When Sb4SiTe7 in No. 164 is calculated with r2SCAN+D4, the net moment is 0.00 μB/atom.
We ran r2SCAN+D4 on GeSe3Si in No. 14 and found that its net moment is 0.00 μB/atom.